{"formula": "C6H6N2OTe2", "sg": "P21", "xc": "rVV10", "remark": "doubtful", "harmonic average of the effective mass of holes over crystal directions [mₑ]": 1.986}
{"formula": "Fe2Si", "sg": "P-62m", "case": "at 3 GPa", "xc": "mBEEF", "remark": "doubtful: it relaxed to a cell whose proportions differ from the given one's by over 8%", "N(E) within ~0.2 eV of E_F [states/eV per atom]": 0.415, "spin polarization near E_F [%]": -58.71, "maximum local spin moment [Bohr magnetons]": 2.472}
{"formula": "tetragonal RuFe3Zn4", "sg": "#123", "xc": "PET-OMat-S (machine-learned potential)", "minimum optical phonon frequency ω_min at the Γ point (imaginary modes negative) [cm^-1]": 87.35}
{"formula": "orthorhombic lead(II) zirconate", "sg": "#38", "xc": "EV93", "harmonic average of the effective mass of holes over crystal directions [mₑ]": 0.656}
{"formula": "tetragonal UMo4C4", "sg": "#87", "xc": "mBEEF", "theoretical electronic band gap [eV]": 0.00}
{"formula": "orthorhombic HfTiGe2O8", "sg": "#44", "case": "-0.75% isotropic strain within the (001) plane", "xc": "optB88-vdW", "theoretical lowest direct band-gap energy E_dir [eV]": 1.593}
{"formula": "tetragonal Sr2Co3Sb4", "sg": "#115", "xc": "PBEsol", "polycrystalline shear wave velocity [km s⁻¹]": 2.311, "Debye temperature (elastic) [K]": 272.4}
{"formula": "trigonal Au7Mn2", "sg": "#162", "xc": "r²SCAN", "remark": "not the ground state", "D_calc [g/cm³]": 15.90, "mean nearest-neighbor separation [Å]": 2.773, "cell length a [Å]": 5.144, "unit-cell parameter c [Å]": 6.785, "⟨d_NN⟩ (Mn site, 12-fold coordination) [Å]": 2.868}
{"formula": "Nb3MoRu2", "sg": "P4/mmm", "case": "+1.5% uniaxial strain along [001], other dimensions held", "xc": "r²SCAN", "theoretical electronic band gap [eV]": 0.00}
{"formula": "triclinic C24H15F6O8NS8", "sg": "#2", "xc": "r2SCAN+D3(BJ)", "ΔE_f [eV per atom]": -0.27}
{"formula": "cubic LuOH", "sg": "#216", "xc": "MACE-MPA-0 (machine-learned potential)", "remark": "without LO-TO splitting", "ω_max(Γ) [cm^-1]": 1044}
{"formula": "trigonal ScInAl2O6", "sg": "#164", "xc": "MACE-MPA-0 (machine-learned potential)", "minimum optical phonon frequency ω_min at the Γ point (imaginary modes negative) [cm^-1]": 109.9}